Simulation summary

| Crystal | Case | Theory | Remark | Result |
|---|---|---|---|---|
| amorphous HfO<sub>2</sub> surface with OH at an areal density of 6.7 nm⁻² | B atom (bonded to 3 C, and to O of the surface) of intact adsorbed BMe3, adsorbate coverage of 0.84 per nm² | HSE06 ΔSCF on r2SCAN+rVV10 geometries | not checked against measurements; one small patch, and a learned potential made the glass | core-level B 1s binding-energy shift (relative to B bonded to 3 C in gaseous BMe3) -3.06 eV |
| H-terminated Si(100)-(2×1) with one H per dimer atom | reaction Si-H* + Si(NMe2)4 → Si-Si(NMe2)3* + HNMe2 (ligand exchange on a hydrogen-ended surface), simulation box cross-sectional area: 1.18 nm2 | HSE06-D3(BJ)//r2SCAN+rVV10 with a ωB97M-V cluster correction | not checked against measurements; a higher saddle may lie on the way; the saddle covers only part of the step | E<sub>a</sub> (from the adsorbed state) 1.94 eV; saddle-point energy relative to the reactant asymptote 1.27 eV; E<sub>a</sub>,rev (from adsorbed products) 1.60 eV; largest energy rise from any state to any later state along the reaction coordinate, including product desorption 1.94 eV |